DFT results

Formula	Symmetry	Theory	Formation energy per atom [eV per atom]
SnSr2GeTe5	#36	r2SCAN+rVV10	-0.97
KPuO5As	#15	r2SCAN	-2.38
cesium praseodymium erbium telluride Cs3PrEr2Te6	#12	r2SCAN+rVV10	-1.65
YZn2In2 intermetallic	#139	r2SCAN	-0.38
Mg3Rh4Ga intermetallic	#123	r2SCAN	-0.60
Ti2Au6In intermetallic	#12	r2SCAN	-0.34
Fe7WP12O48	#1	r2SCAN+U	-1.97
CaCu2In2 intermetallic	#12	r2SCAN	-0.28
WNb3Te6Se2	#44	r2SCAN+rVV10	-0.51
Mn3Ni9Ga4 intermetallic	#221	r2SCAN	-0.34
zirconium gold aluminum germanide Zr3AuAl3Ge2	#189	r2SCAN	-0.63
Ba2Pd5In4	Fmmm	r2SCAN	-0.66